Simulation summary

* Bi$_2$MoO$_6$ (P4$_2$/mnm, no. 136), $\mathrm{Sn_{Bi}}$, 12.5% Sn-doped: rev-vdW-DF2+U net spin moment of the cell 1 μB, largest spin moment on one atom 0.852 μB
* In$_7$GaTe$_3$Se$_5$ (P3m1, no. 156), $\mathrm{P_{Se}}$ (site 2 of 5), 1 of 15 replaced: HSE06+D3(BJ) (remark: doubtful) net spin moment of the cell 0.500 μB, largest spin moment on one atom 0.129 μB
* In$_2$Al$_2$P$_3$As (Cmm2, no. 35), neutral $\mathrm{V_{As}}$, cell size N$_{atoms}$ = 32: PBEsol (remark: doubtful: the moment doesn't fit the electron count, so bands are partly filled on this k-mesh) net spin moment of the cell 0.555 μB, largest spin moment on one atom 0.045 μB
* Cd$_3$ZnS$_2$Se$_2$ (P3m1, no. 156), $\mathrm{Bi_{Se}}$ (next to 4 Cd), 1 of 8 replaced: PBEsol (remark: doubtful: the moment doesn't fit the electron count, so bands are partly filled on this k-mesh) net spin moment of the cell 0.669 μB, largest spin moment on one atom 0.197 μB
* TiSiC$_2$ (P-4m2, no. 115), $\mathrm{N_{C}}$, 1 of 16 replaced: r2SCAN+rVV10 (remark: doubtful) net spin moment of the cell 0.000 μB, largest spin moment on one atom 0.000 μB
* HfZrSn$_2$Se$_8$ (P3m1, no. 156), $\mathrm{Sb_{Se}}$ (site 7 of 8), 1 of 32 replaced: r2SCAN (remark: doubtful: the moment doesn't fit the electron count, so bands are partly filled on this k-mesh) net spin moment of the cell 0.750 μB, largest spin moment on one atom 0.237 μB
* In$_3$AlAs$_4$ (Cm, no. 8), neutral $\mathrm{V_{In}}$ (site 2 of 6), cell size N$_{atoms}$ = 48: r2SCAN (remark: doubtful: the moment doesn't fit the electron count, so bands are partly filled on this k-mesh) net spin moment of the cell 0.555 μB, largest spin moment on one atom 0.130 μB
* D03 triiron silicide, $\mathrm{Be_{Si}}$, 1 of 8 replaced: PBEsol (remark: doubtful) net spin moment of the cell 38.66 μB
* MgCd$_3$Po$_4$ (I-42m, no. 121), $\mathrm{Ag_{Mg}}$, 1 of 4 replaced: r2SCANh (remark: doubtful) net spin moment of the cell 1 μB
* Cs3MnO3 (P1), neutral Cs vacancy (5-fold site), 28-atom cell: LDA net spin moment of the cell 1 μB, largest spin moment on one atom 3.612 μB
* LiAgGa2S4 (I-42m), Zn substituting for Ga, 1 in 8: r2SCAN (remark: doubtful) net spin moment of the cell 1.002 μB
* MnGa$_2$S$_3$Te (P1, no. 1), neutral $\mathrm{Ga_{Te}}$, cell size N$_{atoms}$ = 35: SOGGA net spin moment of the cell 24 μB, largest spin moment on one atom 4.221 μB